DFT results

Q: What does r2SCAN give for an In atom (bonded to 5 O; 3.93 Å from the defect) at an O vacancy holding one H (charge -1; as H on metal; the missing O was bonded to 1 In and 3 Zn; nearest metals Zn at 1.8 Å, Zn at 2.2 Å, In at 2.3 Å, Zn at 2.5 Å and Zn at 3.1 Å) in amorphous indium zinc oxide with an atomic In:Zn ratio of 1:5 (remark: not checked against measurements; a learned potential made the glass; it may ionize in a larger cell; metals trap two of the electrons, and in HSE06 such forms are almost never as stable as charge +1; without the cell's charged background, about 0.2 eV higher per unit of positive charge; with the core hole its sign may differ)?
A: The initial-state ΔBE(In 1s) vs. the In mean in the defect-free film is 0.37 eV and the initial-state ΔBE(In 1s) vs. the same atom without the defect is -0.21 eV.

Task: estimate the r2SCAN result for an In atom (bonded to 6 O; to 5 O without the defect; 2.57 Å from the defect) at interstitial H (charge +1; as a hydroxyl; nearest metals In at 2.6 Å, In at 2.6 Å, Ga at 2.8 Å, Zn at 3.4 Å and In at 3.5 Å) in low-density amorphous InGaZnO4 (4.75 g/cm³) (remark: not checked against measurements; a learned potential made the glass; without the cell's charged background, about 0.2 eV higher per unit of positive charge; with the core hole its sign may differ).
Answer: initial-state ΔBE(In 1s) vs. the In mean in the defect-free film -0.34 eV and initial-state ΔBE(In 1s) vs. the same atom without the defect -0.18 eV

Task: estimate the r2SCAN result for an In atom (bonded to 4 O; to 5 O without the defect; 2.25 Å from the defect) at an O vacancy (charge 0; the missing O was bonded to 3 In; nearest metals In at 1.4 Å, In at 2.1 Å, In at 2.2 Å, In at 3.2 Å and In at 3.6 Å) in amorphous multicomponent oxide with In, Ga and Zn cations in a mole ratio of 10:1:1 (remark: not checked against measurements; a learned potential made the glass; with the core hole its sign may differ).
Answer: initial-state ΔBE(In 1s) vs. the In mean in the defect-free film 0.47 eV and initial-state ΔBE(In 1s) vs. the same atom without the defect 0.65 eV

Task: estimate the r2SCAN result for an In atom (bonded to 6 O; to 5 O without the defect; 3.48 Å from the defect) at interstitial H (charge -1; as H on metal; nearest metals In at 1.8 Å, In at 2.3 Å, Zn at 2.4 Å, Zn at 3.0 Å and Zn at 3.1 Å) in amorphous multicomponent oxide with In, Ga and Zn cations in a mole ratio of 2:1:1 (remark: not checked against measurements; a learned potential made the glass; usually not the lowest form at this charge; without the cell's charged background, about 0.2 eV higher per unit of positive charge; with the core hole its sign may differ).
Answer: initial-state ΔBE(In 1s) vs. the In mean in the defect-free film -0.08 eV and initial-state ΔBE(In 1s) vs. the same atom without the defect -0.50 eV

Task: estimate the r2SCAN result for an In atom (bonded to 5 O and 1 H; to 5 O without the defect; 2.20 Å from the defect) at interstitial H (charge -1; as H on metal; nearest metals In at 1.8 Å, In at 2.2 Å, In at 2.5 Å, In at 3.0 Å and In at 3.2 Å) in amorphous indium gallium oxide with an atomic In:Ga ratio of 2:1 (remark: not checked against measurements; a learned potential made the glass; usually not the lowest form at this charge; includes a lasting rearrangement of the glass; without the cell's charged background, about 0.2 eV higher per unit of positive charge; with the core hole its sign may differ).
Answer: initial-state ΔBE(In 1s) vs. the In mean in the defect-free film 0.02 eV and initial-state ΔBE(In 1s) vs. the same atom without the defect 0.17 eV

Task: estimate the r2SCAN result for an In atom (bonded to 5 O; 3.82 Å from the defect) at an O vacancy (charge 0; the missing O was bonded to 1 Ga and 2 Zn; nearest metals Ga at 1.5 Å, Zn at 1.6 Å, Zn at 1.7 Å, Zn at 3.2 Å and Ga at 3.3 Å) in amorphous multicomponent oxide with In, Ga and Zn cations in a mole ratio of 1:1:2 (remark: not checked against measurements; a learned potential made the glass; with the core hole its sign may differ).
Answer: initial-state ΔBE(In 1s) vs. the In mean in the defect-free film -0.06 eV and initial-state ΔBE(In 1s) vs. the same atom without the defect -0.02 eV

Task: estimate the r2SCAN result for an In atom (bonded to 5 O; 3.40 Å from the defect) at interstitial H (charge -1; as H on metal; nearest metals In at 1.7 Å, Ga at 2.9 Å, In at 3.0 Å, In at 3.4 Å and In at 3.4 Å) in amorphous multicomponent oxide with In, Ga and Zn cations in a mole ratio of 3:1:2 (remark: not checked against measurements; a learned potential made the glass; usually not the lowest form at this charge; without the cell's charged background, about 0.2 eV higher per unit of positive charge; with the core hole its sign may differ).
Answer: initial-state ΔBE(In 1s) vs. the In mean in the defect-free film -0.21 eV and initial-state ΔBE(In 1s) vs. the same atom without the defect 0.03 eV

Q: What does r2SCAN give for an In atom (bonded to 6 O; 3.80 Å from the defect) at an O vacancy holding two H (charge 0; as two H on metals; the missing O was bonded to 3 In; nearest metals In at 1.9 Å, In at 2.1 Å, In at 2.1 Å, In at 3.7 Å and In at 3.7 Å) in amorphous indium gallium oxide with an atomic In:Ga ratio of 3:1 (remark: not checked against measurements; a learned potential made the glass; with the core hole its sign may differ)?
A: The initial-state ΔBE(In 1s) vs. the In mean in the defect-free film is -0.17 eV and the initial-state ΔBE(In 1s) vs. the same atom without the defect is -0.04 eV.

Q: What does r2SCAN give for an In atom (bonded to 5 O; 3.21 Å from the defect) at interstitial H (charge -1; as a hydroxyl; nearest metals Zn at 2.5 Å, Zn at 2.5 Å, Zn at 2.6 Å, In at 2.7 Å and In at 2.7 Å) in amorphous In-Ga-Zn oxide (In:Ga:Zn = 2:1:3) (remark: not checked against measurements; a learned potential made the glass; metals trap two of the electrons, and in HSE06 such forms are almost never as stable as charge +1; includes a lasting rearrangement of the glass; without the cell's charged background, about 0.2 eV higher per unit of positive charge; with the core hole its sign may differ)?
A: The initial-state ΔBE(In 1s) vs. the In mean in the defect-free film is 0.47 eV and the initial-state ΔBE(In 1s) vs. the same atom without the defect is 0.17 eV.

Q: What does r2SCAN give for an In atom (bonded to 6 O; 3.87 Å from the defect) at an O vacancy holding one H (charge +1; as H on metal; the missing O was bonded to 3 In and 1 Zn; nearest metals In at 2.0 Å, Zn at 2.5 Å, In at 2.6 Å, In at 2.8 Å and In at 3.0 Å) in amorphous indium zinc oxide with an atomic In:Zn ratio of 5:1 (remark: not checked against measurements; a learned potential made the glass; without the cell's charged background, about 0.2 eV higher per unit of positive charge; with the core hole its sign may differ)?
A: The initial-state ΔBE(In 1s) vs. the In mean in the defect-free film is -0.02 eV and the initial-state ΔBE(In 1s) vs. the same atom without the defect is 0.11 eV.

Q: What does r2SCAN give for an In atom (bonded to 6 O; 3.83 Å from the defect) at an O vacancy (charge +2; the missing O was bonded to 1 In and 3 Zn; nearest metals Zn at 1.9 Å, In at 2.1 Å, Zn at 2.2 Å, Zn at 3.1 Å and Zn at 3.2 Å) in amorphous indium zinc oxide with an atomic In:Zn ratio of 1:1 (remark: not checked against measurements; a learned potential made the glass; without the cell's charged background, about 0.2 eV higher per unit of positive charge; with the core hole its sign may differ)?
A: The initial-state ΔBE(In 1s) vs. the In mean in the defect-free film is -0.03 eV and the initial-state ΔBE(In 1s) vs. the same atom without the defect is 0.35 eV.

Task: estimate the r2SCAN result for an In atom (bonded to 6 O; 2.90 Å from the defect) at interstitial H (charge +1; as a hydroxyl; nearest metals Zn at 2.5 Å, Zn at 2.7 Å, Ga at 2.8 Å, In at 2.8 Å and In at 2.9 Å) in amorphous In-Ga-Zn oxide (In:Ga:Zn = 2:2:1) (remark: not checked against measurements; a learned potential made the glass; without the cell's charged background, about 0.2 eV higher per unit of positive charge; with the core hole its sign may differ).
Answer: initial-state ΔBE(In 1s) vs. the In mean in the defect-free film -0.17 eV and initial-state ΔBE(In 1s) vs. the same atom without the defect 0.30 eV

Q: What does r2SCAN give for an In atom (bonded to 6 O; 3.83 Å from the defect) at an O vacancy (charge 0; the missing O was bonded to 3 In and 1 Zn; nearest metals In at 1.9 Å, In at 2.0 Å, In at 2.4 Å, Zn at 2.7 Å and Ga at 3.6 Å) in amorphous multicomponent oxide with In, Ga and Zn cations in a mole ratio of 4:1:1 (remark: not checked against measurements; a learned potential made the glass; it may ionize in a larger cell; with the core hole its sign may differ)?
A: The initial-state ΔBE(In 1s) vs. the In mean in the defect-free film is -0.21 eV and the initial-state ΔBE(In 1s) vs. the same atom without the defect is -0.01 eV.

Q: What does r2SCAN give for an In atom (bonded to 6 O; 2.92 Å from the defect) at an O vacancy holding two H (charge +2; as one H on metal and a hydroxyl; the missing O was bonded to 2 In and 1 Ga; nearest metals Ga at 1.9 Å, In at 2.3 Å, In at 2.3 Å, Ga at 3.6 Å and In at 3.7 Å) in amorphous In-Ga oxide (In:Ga = 1:1) (remark: not checked against measurements; a learned potential made the glass; without the cell's charged background, about 0.2 eV higher per unit of positive charge; with the core hole its sign may differ)?
A: The initial-state ΔBE(In 1s) vs. the In mean in the defect-free film is 0.23 eV and the initial-state ΔBE(In 1s) vs. the same atom without the defect is 0.47 eV.

Q: What does r2SCAN give for an In atom (bonded to 5 O; 3.54 Å from the defect) at interstitial H (charge -1; as a hydroxyl; nearest metals Zn at 2.6 Å, In at 2.7 Å, In at 2.8 Å, Zn at 2.9 Å and In at 3.1 Å) in amorphous In-Zn oxide (In:Zn = 2:1) (remark: not checked against measurements; a learned potential made the glass; it may ionize in a larger cell; metals trap two of the electrons, and in HSE06 such forms are almost never as stable as charge +1; without the cell's charged background, about 0.2 eV higher per unit of positive charge; with the core hole its sign may differ)?
A: The initial-state ΔBE(In 1s) vs. the In mean in the defect-free film is -0.14 eV and the initial-state ΔBE(In 1s) vs. the same atom without the defect is -0.17 eV.

Task: estimate the r2SCAN result for an In atom (bonded to 6 O; 3.67 Å from the defect) at interstitial H (charge -1; as a hydroxyl; nearest metals In at 2.2 Å, In at 2.4 Å, In at 2.5 Å, In at 3.0 Å and In at 3.4 Å) in amorphous In2O3 (remark: not checked against measurements; a learned potential made the glass; it may ionize in a larger cell; metals trap two of the electrons, and in HSE06 such forms are almost never as stable as charge +1; without the cell's charged background, about 0.2 eV higher per unit of positive charge; with the core hole its sign may differ).
Answer: initial-state ΔBE(In 1s) vs. the In mean in the defect-free film -0.24 eV and initial-state ΔBE(In 1s) vs. the same atom without the defect -0.27 eV